Calculations on In substituting for Pb in a sheet of PbZnSeTe (1 in 9) with r2SCAN+rVV10 (remark: doubtful: it includes the strain energy of another functional's geometry) yield an energy of substitution of 0.14 eV.
Calculations on Te-site Bi (next to 1 As and 2 Sb) in SbAsTe3 (Pnma, No. 62) (1 out of 24) with rVV10 yield an energy of substitution of 0.64 eV.
Calculations on Ag substituting for Mo in Mo2C (P-31m) (1 in 18) with r2SCAN+SOC (remark: doubtful: it includes the strain energy of another functional's geometry) yield an energy of substitution of 2.41 eV.
Calculations on Se-site S (6-fold site) in ScAgSe2 (R3m, No. 160) (1 out of 14) with DFT (r2SCAN) yield an energy of substitution of -0.29 eV.
Calculations on Sb substituting for Sn in K2TaSnO6 (Fm-3m) (1 in 4) with DFT (r2SCAN) yield an energy of substitution of -1.21 eV.
Calculations on K substituting for La (3-fold site) in La7Pt2Te2 (Imm2) (1 in 21) with DFT-PBEsol yield an energy of substitution of 1.19 eV.
Calculations on Rh-site Ru in TaMn4Rh (F-43m, No. 216) (1 out of 4) with AM05 (remark: doubtful: it includes the strain energy of another functional's geometry) yield an energy of substitution of 0.16 eV.
With MS1, we obtain for Mo substituting for W in Ti3WAl2 (P4/mmm) (1 in 4) (remark: doubtful: it includes the strain energy of another functional's geometry) an energy of substitution of -0.25 eV.